Calculated properties

* tetragonal Sn2In2Ba (I4/mmm, no. 139): DFT (r2SCAN) atomic volume 31.9 A^3/atom
* monoclinic Cr3V9B8 (P2/m, no. 10): DFT (r2SCAN) saturation magnetization 0.022 T, P(EF) 1 %
* tetragonal Sn4In3ZnBa2 (P-4m2, no. 115): DFT (r2SCAN) elastic stiffness C11 56.0 GPa, elastic stiffness C12 45.2 GPa, elastic stiffness C13 27.7 GPa, elastic stiffness C33 70.4 GPa, elastic stiffness C44 21.5 GPa, elastic stiffness C66 12.0 GPa
* trigonal Al2ZnAu2Ca (P-3m1, no. 164): DFT (r2SCAN) reflectance at 450 nm 60 %, reflectance at 550 nm 65 %, reflectance at 633 nm 62 %, reflectance at 650 nm 61 %
* hexagonal GaTi4SbN2 (P-6m2, no. 187): DFT (r2SCAN) atomic volume 13.8 A^3/atom
* monoclinic C11H21NO4 (P2_1, no. 4): r2SCAN+rVV10 effective mass of holes in the a direction 12 m_0, b-axis hole mass mh,b 18 m_0
* Al2SnCl8 (C2/c): r2SCAN+rVV10 conduction-band effective mass 2.60 m_0
* triclinic C30H26N8NiO4S6 (P-1, no. 2): r2SCAN+rVV10 atomic volume 10.7 A^3/atom
* monoclinic AlBiBaS4 (P2_1/m, no. 11): r2SCAN+rVV10 E_hull 58 meV atom⁻¹, E_coh 4.33 eV per atom, theoretical density 4.63 g/cm3, ΔEf with SOC -1.305 eV per atom
* rhombohedral Ga4Cu2PdBa (R-3m, no. 166): DFT (r2SCAN) dip position in the reflection spectrum 430 nm, reflectivity at the dip 44 %
* triclinic Fe(C3H6O)2(SCN)2 (P-1, no. 2): r2SCAN+rVV10 bulk/shear modulus ratio 2.45, speed of sound (longitudinal) 3.71 km/s, shear wave velocity 1.91 km/s, average speed of sound 2.13 km/s, TD 286 K, minimum lattice thermal conductivity 0.85 W/mK
* monoclinic Cu8O7 (Cm, no. 8): DFT (r2SCAN) fractional change in magnetic moment per fractional change in volume 0.31, bulk modulus (K) 119 GPa